Computed values

gas-phase dissociation AlMe2(NSi2H6)⁻ → AlMe(NSi2H6)⁻ + CH3 by ωB97M-V//ωB97X-D3(BJ) (remark: not checked against measurements) -> dissociation energy at 0 K 2.28 eV
bismuth-doped Hf0.5Zr0.5O2, monoclinic P21/c polymorph, 18.8% cation-site substitution, 4.69% of O sites vacant as compensation, stress-free, Hf13Zr13Bi6O61 SQS supercell, one configuration by r2SCAN+rVV10 -> effective coordination number of Bi 5.4, mean bond length of Bi 2.277 Å, effective coordination number of Hf 6.4, mean bond length of Hf 2.123 Å, effective coordination number of Zr 6.4, mean bond length of Zr 2.135 Å
clean ruthenium (0001) surface, inhibitor layer of butanal (bound by butanal → C4H7O* + ½ H2), 1.57 nm² periodic slab model by RPBE//r2SCAN+rVV10 (remark: r2SCAN+rVV10 missed its lab check on layers' densities and losses) -> reaction energy per added molecule (from 3.8 to 4.4 per nm²) 0.91 eV
Cl⁻ production by DEA to gas-phase PClBr2 with PBr2 as the neutral fragment by r2SCAN-D4//ωB97X-D3(BJ) (remark: not checked against measurements) -> thermochemical threshold energy at 0 K -0.40 eV